DFT results

formula  symmetry  system  method  density of states within about 0.4 eV of the Fermi energy [states/eV per atom]
PdNi4In  F-43m  Al_In, on 1 of 4 sublattice sites  hybrid DFT (HSE06)  0.579
PtPd9Ag2  P4/mmm  neutral Ag vacancy, 24-atom cell  DFT-PBEsol  1.391
infinite-layer CaCuO2  -  W_Ca, doped with 12.5% tungsten  DFT (r2SCAN)  0.303
La3Co2Sn7  P2/m  Ni_Co, on 1 of 4 sublattice sites  hybrid DFT (HSE06)  0.431
Fe2AgS3  Cmce  Zn_Ag, on 1 of 4 sublattice sites  HISS  0.212
Sc4InBiO  P2_1/m  neutral V_Sc (site 3 of 3), 28-site supercell  hybrid DFT (HSE06)  0.566
Pd6SnTe2  P31m  Cl_Te, on 1 of 12 sublattice sites  DFT-PBEsol  0.433
YZr3Al8  P3m1  Ti_Zr (next to 12 Al, 3 Y and 1 Zr), doped with 11.1% titanium  TPSS  0.437